DFT results

With RPBE on rescaled r2SCAN geometries, we obtain for cleavage on the (310) plane of NiAl in Pm-3m (cut between atomic planes 0.90 Å apart, with Ni and Al outermost on both sides) (remark: not checked against measurements; may be of another magnetic state) a relaxed W_sep (1×1 cell, total for the two surfaces) of 3.85 J/m², an unrelaxed cleavage energy (total for both faces) of 4.05 J/m² and a maximum traction under rigid separation (estimated at the r2SCAN peak-traction opening) of 23.3 GPa.
Calculations on the vacancy-type Frank partial dislocation in germanium in Fd3̄m, No. 227 (Burgers vector 1/3⟨111⟩, line along ⟨110⟩, fault plane (111), core structure: 5/7 ring, with every atom fourfold, dipole array with cores 17 Å apart) with HSE06 on r2SCAN geometries (remark: not checked against measurements; the cell has little or no gap, so it may not be converged) yield an E_core + Eel + ESF per unit length of dislocation of 0.999 eV/Å.